First-principles data

Within HSE06 + transition-state theory with r2SCAN prefactors, a-In-Ga-Zn-O (In:Ga:Zn = 4:1:1) containing an F_i defect (average over sites) (remark: a learned potential made the glass; not checked against measurements; a lower hop is often missed; one hop doesn't show how mobile it is) is found to have a log10 of the lowest-barrier hop rate per second, charge -1, F moving to another site, at 100 °C of -0.4, a log10 of the lowest-barrier hop rate per second, charge -1, F moving to another site, at 250 °C of 3.4 and a log10 of the lowest-barrier hop rate per second, charge -1, F moving to another site, at 400 °C of 5.5.